Computed values

Task: estimate the ωB97M-V/C-PCM//B3LYP-D4 result for F⁻-induced Si–N bond scission in the SiCN model cluster Si(OH)3-N(CH3)SiH3 in water (extra explicit waters: 3, etchant: 1 M, mechanism: associative) (remark: this method missed its lab check).
Answer: Gibbs energy of the third intermediate relative to the separated reactants (adduct, 25 °C) 34.8 kJ/mol, Gibbs energy of the fourth transition state relative to the separated reactants (Si-N breaks, 25 °C) 37.0 kJ/mol and Gibbs energy of the product complex relative to the separated reactants (25 °C) -11.4 kJ/mol

Q: What does HSE give for interstitial K in Al2SbAs [P-4m2] (an ordered alloy) (remark: a lower state may be missing; this method missed its lab check)?
A: The highest stable charge is 1 e and the lowest stable charge is 0.00 e.

Task: estimate the RPBE//rev-vdW-DF2 result for the reaction IrCp(CO)* → Ir(CO)* + (Cp)* on Ir(100) (remark: this method puts whole depositions too far uphill; an adsorbate's ring lies on the surface, and has nearly left its metal).
Answer: reaction energy (each species adsorbed separately) -0.54 eV

Q: What does r²SCAN give for Ge diffusion via vacancies in PtAl2 [Fm-3m] (substitutional on the Al site, paired with V_Al)?
A: The Bader charge of Ge (at the transition state) is 0.38 e, the magnetic moment of Ge (at the transition state) is 0 μB, the relaxation volume (at the transition state) is -1.0 Å³, the shortest Ge-Pt distance (at the transition state) is 2.38 Å and the shortest Ge-Al distance (at the transition state) is 3.02 Å.

Q: What does HISS give for near-interface V_N, SiO2 on the polar faces of Al0.25Ga0.75N (within Al0.25Ga0.75N at 1.3 Å from interface 1, formed by SiO2 and the metal-polar (0001) surface of Al0.25Ga0.75N) (remark: one site in one model; shallow levels aren't counted; the defect moves or rebonds away from this site)?
A: The stable charge with the Fermi level at the VBM of Al0.25Ga0.75N is 3 e.

Q: What does r²SCAN give for a Zn atom (bonded to 4 O; 2.28 Å from the defect) at an O vacancy with one H 3.6 Å away (charge -1; as H on metal; the missing O was bonded to 2 In and 2 Zn; the metals nearest to the vacant site are In at 1.8 Å, In at 2.1 Å, Zn at 2.3 Å, Zn at 2.4 Å and In at 3.5 Å) in amorphous In-Ga-Zn oxide (In:Ga:Zn = 1:1:4) (remark: such values missed their lab check; a learned potential made the glass; it may ionize in a larger cell; metals trap two of the electrons, and in HSE06 such forms are almost never as stable as charge +1)?
A: The quadrupole coupling C_Q of ⁶⁷Zn is 22.2 MHz and the field-gradient asymmetry η is 0.73.

Q: What does HSE06 on r2SCAN geometries give for an O atom (bonded to 2 In and 1 Ga; 3.52 Å from the defect) at interstitial H (charge -1; as H on metal; nearest metals Ga at 1.6 Å, Zn at 2.6 Å, Ga at 2.8 Å, Zn at 2.9 Å and In at 3.0 Å) in amorphous In-Ga-Zn-O (In:Ga:Zn = 1:2:1) (remark: such values missed their lab check; a learned potential made the glass; usually not the lowest form at this charge; includes a lasting rearrangement of the glass)?
A: The quadrupole coupling C_Q of ¹⁷O is 5.13 MHz.

Task: estimate the r2SCAN+rVV10 result for polar Pca2₁ ZrO2 with cation-site La and anion-site H fractions of 6.25% and 3.12% respectively (zero stress, one Zr30La2O62H2 special quasirandom structure (SQS)).
Answer: mean Bader charge of La 2.12 e and mean Bader charge of O -1.34 e

Q: What does HSE give for Si replacing N (SiN) in InN (remark: this method missed its lab check)?
A: The highest stable charge is 4 e and the lowest stable charge is 0.00 e.

Task: estimate the rev-vdW-DF2 result for solid Ag(C8H23Si3)(C11H20N2) (C8H23Si3 has SMILES CC[Si-]([Si](C)(C)C)[Si](C)(C)C, C11H20N2 has SMILES CC(C)(C)n1[c-][n+](C(C)(C)C)cc1) (molecular solid, space group: P-1, formula units per primitive cell: 2) (remark: this method missed its lab check on differences between like compounds; melting and decomposition are ignored; this method overstates metal-organics' vapor pressures, on average over tenfold; a very soft mode may overstate the entropy and pressure; this functional's sublimation energies depend on the pseudopotentials).
Answer: log10 of the vapor pressure in Pa (150 °C) 0.5, log10 of the vapor pressure in Pa (200 °C) 2.5 and log10 of the vapor pressure in Pa (250 °C) 4.1

Task: estimate the r2SCAN+rVV10 result for a bilayer of PtSSe (S-Pt-Se from the bottom) on PtSSe (Se-Pt-S from the bottom) in AcB AcB stacking (stacking written from the bottom layer up, anion sites capitalized) (remark: not checked against measurements).
Answer: energy relative to AcB CbA stacking -43.69 meV per unit cell, interlayer spacing between the facing atomic planes 2.570 Å, interlayer shear mode of rigid layers 26.6 cm-1 and interlayer breathing mode of rigid layers 25.5 cm-1

Task: estimate the harmonic transition-state theory on rev-vdW-DF2 result for the reaction OH* → H* + O* on Si-terminated Mo3Si(110) precovered with 17.7 Si per nm² (1.35 nm² cell) (remark: this method missed its lab check on clean surfaces' barriers; the surface itself rearranges; the layer rearranges into a lower form than its reference; the search may have missed a lower arrangement of the layer; the barrier may be too low, as DFT didn't follow the whole path).
Answer: log10 of the backward rate constant in s⁻¹ (300 °C, per site at unit coverages) -0.5

Task: estimate the PBEsol ΔSCF on r2SCAN+rVV10 geometries result for a C atom (in C12H30N4W; bonded to N and 3 C; C-N 1.44 Å, C-C 1.53 to 1.54 Å) of reacted W(NtBu)2(NMe2)2 (turned into C12H31N4OW (with OH from the slab, on Hf and O)) on hydroxylated monoclinic HfO2(-111), with 2.3 terminal OH and 2.3 bridging OH per nm² (coverage 0.57 per nm²) (remark: its lab check passed, but had no case like this; other products may be lower).
Answer: core-level C 1s binding energy (from the vacuum level of the adsorbate-free surface, calibrated to one measured line) 291.40 eV

Task: estimate the r2SCAN-D4/SMD//B3LYP-D4 result for the H3O⁺-assisted aqueous hydrolysis of the Sn-O bond in the Sn silicate cluster SnF3-OSi(OH)3 (explicit solvation by 3 extra waters, 1 molar etchant, hydrolytic mechanism) (remark: this method missed its lab check; includes the metal's uptake of water; the metal may hold too few waters; forms with a further bridge, which can be much lower, were left out).
Answer: Gibbs energy of the reactant complex relative to the separated reactants (25 °C) -93.5 kJ/mol, Gibbs energy of the transition state relative to the separated reactants (Sn-O breaks, 25 °C) -42.8 kJ/mol and Gibbs energy of the product complex relative to the separated reactants (25 °C) -86.8 kJ/mol

Q: What does finite-field PBEsol give for those unreacted O-H bonds that were held in place (2 per cell) around the step O-H* + O-Si(nPr)Cl2* → (O)2Si(nPr)Cl* + HCl (earlier: Si(nPr)Cl3 binds at O-H and loses Cl as HCl) on amorphous SiO2 surface carrying 4.1 × 10¹⁴ OH/cm² (simulation cell of 1.5 nm²) (remark: not checked against measurements; one small patch, and a learned potential made the glass; each bond is taken as a local mode)?
A: The summed infrared intensity of their stretches (before the step, field normal to the surface) is 15 km/mol.

Task: estimate the HSE result for Mn replacing Zr (MnZr) in HfZrO4 [Cmmm] (remark: this method missed its lab check on levels).
Answer: zero phonon line (hole capture at charge -2) 2.70 eV, relaxation energy (hole capture at charge -2) 1.48 eV, mean phonon energy (hole capture at charge -2) 62 meV, lower bound on the Huang Rhys factor (hole capture at charge -2) 23.8, classical barrier to nonradiative capture (hole capture at charge -2) 0.25 eV and emission peak if radiative (hole capture at charge -2) 1.22 eV

Task: estimate the r2SCAN with a full core hole result for an O atom (neighbours Ga at 2.07 Å (which has 6 O), In at 2.11 Å (6 O), In at 2.14 Å (6 O), In at 2.42 Å (7 O); 3.67 Å from the defect) at an O vacancy (charge +2; the missing O was bonded to 2 In and 2 Ga; nearest metals In at 1.8 Å, Ga at 2.1 Å, In at 2.2 Å, Ga at 2.6 Å and Ga at 3.4 Å) in amorphous InGaO_x (In/Ga = 2/1) (1 eV line broadening, absolute energy scale set by the measured peak of ZnO) (remark: not checked against measurements; a learned potential made the glass; includes a lasting rearrangement of the glass).
Answer: peak cross-section of the O K-edge absorption (1st of 2 peaks) 1.08 Mb and peak cross-section of the O K-edge absorption (2nd of 2 peaks) 0.86 Mb

Task: estimate the r2SCAN with a full core hole result for an O atom (neighbours In at 2.06 Å (which has 5 O), In at 2.15 Å (5 O), In at 2.20 Å (5 O), In at 2.33 Å (6 O)) in amorphous form of In2O3 (defect-free, melt-quenched sample 6, broadened by 1 eV, energy scale aligned to the experimental peak of ZnO) (remark: such values missed their lab check; a learned potential made the glass).
Answer: onset of the O K-edge absorption (where the cross-section reaches 0.25 Mb) 531.60 eV, centroid of the O K-edge absorption (over 528 to 548 eV) 538.34 eV, peak energy of the O K-edge absorption (1st of 2 peaks) 533.2 eV and peak energy of the O K-edge absorption (2nd of 2 peaks) 538.4 eV

Task: estimate the LAK ΔSCF on r2SCAN geometries result for an O atom (of a hydroxyl; neighbours Ga at 2.00 Å (which has 5 O), In at 2.22 Å (6 O), In at 2.32 Å (5 O); H at 0.991 Å; 0.99 Å from the defect) at interstitial H (charge +1; as a hydroxyl; nearest metals Ga at 2.5 Å, Ga at 2.6 Å, In at 2.8 Å, Ga at 2.8 Å and In at 2.9 Å) in amorphous InGaO_x (In/Ga = 1/5) (remark: a learned potential made the glass; without the cell's charged background, about 0.2 eV higher per unit of positive charge).
Answer: core-level O 1s binding-energy shift (relative to its element's mean in the defect-free film) 1.12 eV

Q: What does r2SCAN molecular dynamics give for the recoil ejection of AlCl2 from the surface of bare α-Al2O3(0001) treated so that O is replaced by 2 Cl (5.1 per nm²) (1.37 nm² cell, 0 K, initial velocity along the outward normal given to the whole AlCl2 unit, which is anchored by 2 Al-Cl bonds and whose Al sits 1.59 Å below the top atom) (remark: not checked against measurements; may be off, as the trajectory didn't conserve energy well)?
A: The outward kinetic energy left to the AlCl3 once it has escaped (estimated after a recoil of 4.294 eV) is 0.10 eV.

Task: estimate the r²SCAN result for GaSb [F-43m] (relaxed [111] tensile loading at a fixed hydrostatic pressure of 8 GPa, with the pressurized crystal as the stress and strain reference).
Answer: true tensile stress (at 15% tensile strain) 15.8 GPa, true tensile stress (at 17.5% tensile strain) 16.9 GPa, true tensile stress (at 20% tensile strain) 17.3 GPa, true tensile stress (at 22.5% tensile strain) 17.3 GPa and true tensile stress (at 25% tensile strain) 16.7 GPa

Task: estimate the ωB97M-V//ωB97X-D3(BJ) result for the gas-phase dissociative electron attachment e⁻ + CoH(cod) → Co(cod) + H⁻ (cod: 1,5-cyclooctadiene) (remark: not checked against measurements; a ground state's spin is unsure; spin-contaminated).
Answer: thermochemical threshold energy at 0 K 2.05 eV

Task: estimate the LAK on r2SCAN geometries result for an O atom (bonded to 2 In and 1 Zn; 2.45 Å from the defect) at an O vacancy with one H 2.2 Å away (charge -1; as H on metal; the missing O was bonded to 3 In and 1 Ga; the metals nearest to the vacant site are Ga at 1.6 Å, In at 2.2 Å, In at 2.5 Å, In at 2.5 Å and Ga at 3.4 Å) in amorphous In-Ga-Zn oxide (In:Ga:Zn = 2:1:2) (remark: such values missed their lab check; a learned potential made the glass; it may ionize in a larger cell; metals trap two of the electrons, and in HSE06 such forms are almost never as stable as charge +1).
Answer: quadrupole coupling C_Q of ¹⁷O 4.03 MHz

Q: What does ωB97M-V//ωB97X-D3(BJ) give for the reactant complex of the gas-phase abstraction Ir(EtCp)(CO)2 + Cl → Ir(cyclo[C(CHCH3)CHCHCHCH])(CO)2 + HCl (doublet state) (remark: not checked against measurements)?
A: The enthalpy at 298 K relative to the separated reactants is -141.4 kJ/mol.